Zr2MnIr2CuAl2 in Fmm2; r2SCAN meta-GGA; formation energy: -0.6 eV per atom
AlBN$_{2}$ in P-6m2; MACE-MPA-0 (machine-learned potential) (remark: doubtful: it includes the strain energy of another functional's geometry); formation energy: -0.4 eV per atom
TiTaRu$_{2}$Si$_{4}$ in P4mm; DFT (PBEsol); formation energy: -0.5 eV per atom
TaTi2Si2C5 in P3m1; MACE-MPA-0 (machine-learned potential); formation energy: -0.1 eV per atom
CdI2-type SiS2 in P-3m1; r2SCAN+D3(BJ); formation energy: -0.7 eV per atom [experiment: SiS2 (Ibam): formation enthalpy = -250.6 kJ/mol, or -0.8658 eV/atom (298 K)]
V$_{6}$AgAu in Pm-3; HSE06 hybrid DFT (remark: doubtful: it includes the strain energy of another functional's geometry); formation energy: 0.1 eV per atom
TaCoSi in F-43m; WC; formation energy: -0.7 eV per atom
Hf4TiSe8Te2 in P3m1; vdW-DF-cx (remark: doubtful: it includes the strain energy of another functional's geometry); formation energy: -1.2 eV per atom
CrAg$_{2}$ in Cmcm; SevenNet-0 (machine-learned potential) (remark: not the ground state); formation energy: 0.3 eV per atom
MnOs$_{6}$Ga in P-6m2; r2SCAN+rVV10; formation energy: 0.2 eV per atom
CaO$_{6}$Br$_{2}$ in C2/c; SevenNet-0 (machine-learned potential); formation energy: -0.7 eV per atom [experiment: CaO6Br2 (phase not stated): formation enthalpy = -163.9 kcal/mol (298 K)]
Sn2S2SeTe in P21/m; optB88-vdW (remark: doubtful: it includes the strain energy of another functional's geometry); formation energy: -0.3 eV per atom
ZrW$_{2}$MoC$_{4}$ in C2/m; DFT (PBEsol) (remark: doubtful: the cells may differ in a second way, such as a distortion that only some of them made, so their differences needn't come from the stated change); formation energy: -0.2 eV per atom
AlGeP in P3m1; OFR2 (remark: doubtful: it includes the strain energy of another functional's geometry); formation energy: -0.4 eV per atom
Ti$_{2}$Pt$_{2}$In in P4/mbm; DFT (PBEsol); formation energy: -0.8 eV per atom
MgCdZnSe$_{2}$S in P1, P1 atomic arrangement with 56% mixed pairs; DFT (PBEsol); formation energy: -0.8 eV per atom